First-principles data

[LC-ωPBE-D3(BJ)/SMD//B3LYP-D4] H3PO4-assisted Si-Ge hydrolysis step in aqueous etching of SiGe (modeled by the Si(GeH3)2(OH)-GeH3 cluster), 3 further explicit waters, etchant at 1 mol/L, direct path with no adduct (remark: this method missed its lab check; the change with temperature is unreliable; ωB97M-V's barriers for Ge and SiGe are far above those from measured etch rates): decadic logarithm of the Eyring–Polanyi rate per bond in s⁻¹ at 80 °C with etchant at 1 mol dm⁻³ = -5.4, decadic logarithm of the Eyring–Polanyi rate per bond in s⁻¹ at 160 °C with etchant at 1 mol dm⁻³ = -4.1
[harmonic transition-state theory on optB88-vdW//rev-vdW-DF2] the reaction RhCl(CO)2* → Rh(CO)2* + Cl* on Si-terminated MnP-type RhSi(011) (axes b < a < c) precovered with 7.6 CH3 per nm², 1.58 nm² cell (remark: the same calculation in rev-vdW-DF2 missed its lab check on clean surfaces' barriers; the surface itself rearranges; the layer rearranges into a higher form than its reference, and a lower one may exist; the barrier may be too high, as the path starts above the reactants' lowest state; the search may have missed a lower arrangement of the layer; may be too fast, as any rise to the separated fragments isn't counted): lg(k_fwd/s⁻¹) at 200 °C = 7.4, lg(k_fwd/s⁻¹) at 300 °C = 8.4, lg(k_fwd/s⁻¹) at 400 °C = 9.2
[rev-vdW-DF2] MoO2Br2(ads) → MoO2Br(ads) + Br(ads) on tetragonal MoSi2(112) (Si termination, Br precoverage 6.5 nm⁻²), 1.24 nm² cell (remark: this method missed its lab check on clean surfaces' barriers; the layer has a lower arrangement that the search missed; the surface itself rearranges; no saddle, and the path may rise further): maximum energy along the proposed reaction path, relative to the gas-phase reactant = -1.11 eV
[HSE06 hybrid DFT] monoclinic HfO2 (space group P21/c), Lu on Hf's site next to interstitial Cu, in its lowest form at each charge (remark: the supercell may bias an open shell's anisotropy; not checked against measurements): ε(+2/+1) − E_VBM at ΔV/V = -1.5% (hydrostatic) = 0.856 eV, ε(+2/+1) − E_VBM at ΔV/V = +1.5% (hydrostatic) = 0.882 eV, (+2/+1) charge transition level above the VBM at -2% biaxial strain in the (001) plane = 0.879 eV, (+2/+1) charge transition level above the VBM at +2% biaxial strain in the (001) plane = 0.913 eV, (+2/+1) charge transition level above the VBM at -1% strain under uniaxial stress along [100] = 0.863 eV, (+2/+1) charge transition level above the VBM at +1% strain under uniaxial stress along [100] = 0.862 eV
[rev-vdW-DF2 on r2SCAN+rVV10 geometries] GeSe2 with an amorphous structure, one Ne atom, at one cell's lowest site, centred 3.36 Å from the nearest atom of the undisturbed glass, closest contact Ne to Se 3.37 Å (remark: not checked against measurements; a learned potential made the glass): E_sol (vs. free gas, < 0 if bound) = -0.08 eV
[PBE0-D3(BJ) on r2SCAN+rVV10 geometries] a-SiO2 (normal density, bond-switching model), one Cl2 molecule, at one cell's lowest site, centred 2.88 Å from the nearest atom of the undisturbed glass, closest contact Cl to O 3.10 Å (remark: not checked against measurements; the glass is a bond-switching model): E_sol (vs. free gas, < 0 if bound) = -0.46 eV
[r2SCAN on HSE06 geometries] monoclinic ZrO2 (space group P2_1/c, no. 14), oxygen-site carbon neighboring zirconium-site yttrium, charge 0, spin 1/2, on the O site with 3 Zr at a mean 2.09 Å, about C1 symmetry, nucleus: Zr with 6 O at 2.09 to 2.31 Å and 1 C at 2.25 Å, 2.25 Å from the atom with the most spin: CQ(⁹¹Zr) = -27.2 MHz, integrated spin magnetization in the atom's Voronoi volume = 0.015 electrons
[r2SCAN+rVV10] adsorbate-free Si(001)-(2x1), gain peak (mostly the symmetric B-H stretch of BH2 bonded to Ge) in the infrared difference spectrum (after less before, reacting groups only, field normal to the surface, 20 cm-1 line width) of the step BH3(g) → BH2* + H* (at neighbouring atoms of two dimers in one row (bare Si and bare Ge)), 2.4 nm² cell (remark: not checked against measurements; the product may have lower forms): IR intensity gained per cell (single-line equivalent at equal height) = 18 km/mol
[PBEsol on HSE06 geometries] all-amorphous HfO2-on-InGa3Zn2O8 stack, O vacancy with added 2 F (charge 0; 0.3 Å into the amorphous HfO2 from the interface; nearest its centre are F at 0.9 Å, F at 1.6 Å and In at 2.3 Å) in a stack (remark: atoms' shifts narrowly missed their lab check; one small model of the interface): defect-induced initial-state O 1s CLS of a single atom at 4.5 Å from the centre of the defect = 0.10 eV
[CCSD(T)//ωB97X-D3(BJ)] electron-impact dissociative attachment of OsO3F2 gas forming OsO2F2 and O⁻ (remark: not checked against measurements; some of this molecule's thresholds have a large triples correction): thermochemical reaction threshold ΔE(0 K) = 2.24 eV
[r2SCAN+rVV10] amorphous InGaZnO4 with 6.9 OH per nm², band of the bend of OH bonded to two Zn (mixed with the twist of SiH2 bonded to two O; one mode per cell) at the reacting site after the step O-H* + O-SiH2(NHtBu)* → (O)2SiH2* + tBuNH2 (earlier: SiH2(NHtBu)2 binds at O-H and loses NHtBu as tBuNH2), 1.2 nm² cell (remark: such values missed their lab check in r2SCAN+rVV10; one small patch, and a learned potential made the glass; the product may have lower forms): harmonic frequency ω = 762 cm^-1
[r2SCAN+rVV10] antipolar Pbca-HfO2 with 9.38% of the host cations replaced by lanthanum and 9.38% by phosphorus, stress-free, one quasi-random Hf26La3P3O64 cell (remark: not checked against measurements): smallest of the three pseudocubic lattice parameters = 5.034 Å, intermediate pseudo-cubic cell parameter = 5.069 Å, longest pseudocubic lattice parameter = 5.306 Å
[rev-vdW-DF2] reaction Al(C2H5)2(Cp)* → Al(C2H5)2* + (Cp)* on Al/Cu-terminated η2-CuAl(001) (axes b < c < a) (remark: this method missed its lab check): ETS relative to the gas-phase reactant = -1.35 eV
[transition-state theory on rev-vdW-DF2//r2SCAN+rVV10] clean InAs(001)-β2(2×4), reaction GaCl3(g) → GaCl2* + Cl* (dissociative adsorption) at the two atoms of one dimer (bare As and bare As), the dimer is a top one, 2.96 nm² cell (remark: r2SCAN+rVV10 missed its lab check on barriers; a lower path may exist): log10 r (r in s⁻¹ per free site), from the gas phase at 1 Torr and 400 °C = -0.5, log10 r (r in s⁻¹ per free site), from the gas phase at 1 Torr and 550 °C = 0.0, log10 r (r in s⁻¹ per free site), from the gas phase at 1 Torr and 700 °C = 0.3, log₁₀ of the first-order rate constant for reaction from the adsorbed state, in s⁻¹, at 400 °C = 0.5, log₁₀ of the first-order rate constant for reaction from the adsorbed state, in s⁻¹, at 550 °C = 2.9, log₁₀ of the first-order rate constant for reaction from the adsorbed state, in s⁻¹, at 700 °C = 4.5
[r2SCAN on HSE06 geometries] GaN, gallium-site boron neighboring gallium-site beryllium, charge 0, spin 1/2, about Cs symmetry, nucleus: B with 4 N at 1.60 to 1.67 Å, part of the defect, 1.6 Å from the atom with the most spin: ¹¹B quadrupolar coupling constant CQ = 0.30 MHz, integrated spin magnetization in the atom's Voronoi volume = -0.016 electrons
[ωB97X-D3(BJ)] gas-phase ligand exchange NbH3Cp2 + Al(CH3)3 → NbH3(CH3)Cp + Al(CH3)2Cp: newly formed Nb–C bond distance in product 1 = 2.16 Å, BO_Mayer(Nb–C) of the new bond in product 1 = 0.96, Hirshfeld partial charge on the Nb atom of the first product = 0.57 e, length of the new aluminum–carbon bond in the second reaction product = 2.26 Å, Mayer's bond order for the new aluminum-carbon bond in the second-listed product = 1.88, Hirshfeld charge at the Al center of the second product = 0.50 e